compound & symmetry & case & method & result \\
\hline
cubic Y2PdAg & Fm-3m & - & PBEsol+DMFT & largest lasting magnetic moment of any d shell in the paramagnetic regime 0.006 μ_B; maximum short-time (τ = 0) d-shell moment 0.743 μ_B; quasiparticle mass renormalisation 1.004 \\
tetragonal Sr2TiRuO6 & I4/m & at a pressure of 5 GPa & PBEsol+DMFT & largest lasting magnetic moment of any d shell in the paramagnetic regime 1.530 μ_B; maximum short-time (τ = 0) d-shell moment 1.973 μ_B \\
orthorhombic Ta2NiIrPt2Zn2 & C222 & biaxially strained by -1.6% in the (001) plane & PBEsol+DMFT & largest lasting magnetic moment of any d shell in the paramagnetic regime 0.232 μ_B; maximum short-time (τ = 0) d-shell moment 1.012 μ_B; quasiparticle mass renormalisation 1.226 \\
orthorhombic BaPdAs2 & Cmcm & - & PBEsol+DMFT & largest lasting magnetic moment of any d shell in the paramagnetic regime 0.018 μ_B; maximum short-time (τ = 0) d-shell moment 0.753 μ_B; quasiparticle mass renormalisation 1.013 \\
tetragonal Heusler Rh2FeSb & - & - & PBEsol+DMFT & largest lasting magnetic moment of any d shell in the paramagnetic regime 2.693 μ_B; maximum short-time (τ = 0) d-shell moment 2.847 μ_B \\
orthorhombic Ni3S & Cmcm & biaxially strained by +3% in the (001) plane & PBEsol+DMFT & largest lasting magnetic moment of any d shell in the paramagnetic regime 0.249 μ_B; maximum short-time (τ = 0) d-shell moment 1.009 μ_B; quasiparticle mass renormalisation 1.908 \\
Fe2RuGa3 & P4/mmm & - & PBEsol+DMFT & largest lasting magnetic moment of any d shell in the paramagnetic regime 0.827 μ_B; maximum short-time (τ = 0) d-shell moment 1.871 μ_B; quasiparticle mass renormalisation 1.892 \\
trigonal ReTiMoS6 & P3m1 & - & PBEsol+DMFT & largest lasting magnetic moment of any d shell in the paramagnetic regime 0.131 μ_B; maximum short-time (τ = 0) d-shell moment 1.735 μ_B; quasiparticle mass renormalisation 1.048 \\
hexagonal PtCo2Cu3 & P-6m2 & - & PBEsol+DMFT & largest lasting magnetic moment of any d shell in the paramagnetic regime 1.274 μ_B; maximum short-time (τ = 0) d-shell moment 1.760 μ_B; quasiparticle mass renormalisation 3.539 \\
tetragonal ordered ZrW0.5Mo0.5 & P4mm & - & PBEsol+DMFT & largest lasting magnetic moment of any d shell in the paramagnetic regime 0.097 μ_B; maximum short-time (τ = 0) d-shell moment 1.728 μ_B; quasiparticle mass renormalisation 1.018 \\
hexagonal TiNbWN3 & P-6 & - & PBEsol+DMFT & largest lasting magnetic moment of any d shell in the paramagnetic regime 0.010 μ_B; maximum short-time (τ = 0) d-shell moment 1.573 μ_B; quasiparticle mass renormalisation 1.106 \\
trigonal HfTaNbC3 & P3m1 & biaxially strained by -1.2% in the (11-20) plane & PBEsol+DMFT & largest lasting magnetic moment of any d shell in the paramagnetic regime 0.044 μ_B; maximum short-time (τ = 0) d-shell moment 1.654 μ_B; quasiparticle mass renormalisation 1.022 \\